DFT results

formula; system; theory; remark; result
Ga-substituted polar orthorhombic ZrO2 with Ga on 6.25% of cation sites and 1.56% of the O sites vacant to compensate it; (111) epitaxial film, +2% biaxial strain, alloy modeled by one Zr30Ga2O63 SQS; HSE06 on r2SCAN+rVV10 geometries; not checked against measurements; calculated band gap Eg (counting any defect levels) 5.1 eV
zinc blende Al0.67Sc0.33N with Ti on 18.8% of the cation sites and compensating vacancies on 6.25% of the cation sites; stress-free, one quasi-random Al20Sc16Ti9N48 cell; HSE06 on r2SCAN+rVV10 geometries; this method missed its lab check; calculated band gap Eg (counting any defect levels) 1.8 eV
a bilayer of MoSSe (S-Mo-Se from the bottom) on MoSSe (Se-Mo-S from the bottom) in AbA BcB stacking; sites lettered from the bottom, anions in capitals; HSE06 on r2SCAN+rVV10 geometries; not checked against measurements; calculated band gap Eg 1.4 eV
perovskite SrTiO3:Ba (4 Ba_Sr per 8 f.u.); one quasi-random cell, (111) film at +2% biaxial strain, space group Cc; HSE06 on r2SCAN+rVV10 geometries; "not checked against measurements; for one orientation of the dopants"; calculated band gap Eg 3.8 eV
ZrO2:Al,Si (antipolar Pbca, Al = 12.5% of cations, Si = 6.25% of cations, compensating V_O = 3.12% of O sites); cell and ions relaxed to zero stress, single Zr26Al4Si2O62 SQS cell; r2SCAN+rVV10; not checked against measurements; calculated band gap Eg (counting any defect levels) 3.9 eV
Mg-substituted wurtzite ZnO (66.7% cation-site substitution); (0001) epitaxial film, 0% biaxial strain, alloy modeled by one Mg32Zn16O48 SQS; HSE06 on r2SCAN+rVV10 geometries; this method missed its lab check; calculated band gap Eg (counting any defect levels) 4.1 eV
polar orthorhombic (space group No. 29) ZrO2 co-substituted with Al (6.25% of cation sites) and Ge (3.12% of cation sites) plus compensating O-site vacancies (1.56% of O sites); cell and ions relaxed to zero stress, single Zr29Al2GeO63 SQS cell; HSE06 on r2SCAN+rVV10 geometries; "not checked against measurements; the polar phase is strongly distorted"; calculated band gap Eg (counting any defect levels) 5.2 eV
wurtzite GaN with Be on 8.33% of the cation sites and O on 8.33% of the anion sites; stress-free, one quasi-random Ga44Be4N44O4 cell; HSE06 on r2SCAN+rVV10 geometries; this method missed its lab check; calculated band gap Eg (counting any defect levels) 3.4 eV
GaN with dual cation substitution by Mg (16.7%) and Ti (16.7%) in the layered-hexagonal (h-BN-type) phase, layers held planar; cell and ions relaxed to zero stress, single Ga32Mg8Ti8N48 SQS cell; PBEsol; the same calculation in HSE06 missed its lab check; calculated band gap Eg (counting any defect levels) 1.0 eV
Ca,Nb-codoped polar orthorhombic ZrO2 (Pca2₁) with 3.12% Ca and 6.25% Nb on the cation sites; cell and ions relaxed to zero stress, single Zr29Nb2CaO64 SQS cell; HSE06; not checked against measurements; calculated band gap Eg (counting any defect levels) 4.8 eV
SnS2 (top)/ZrS2 (bottom) bilayer with antiparallel alignment and AbC AcB stacking; anion positions in capital letters, lowest plane first, strained to remove the lattice mismatch; rev-vdW-DF2; not checked against measurements; calculated band gap Eg 1.1 eV
Lu-substituted wurtzite GaN (25% cation-site substitution); zero stress, single Ga36Lu12N48 SQS, homogeneous polarization switching via the nonpolar h-BN-like phase; HSE06 on r2SCAN+rVV10 geometries; -; calculated band gap Eg (at the transition state) 2.3 eV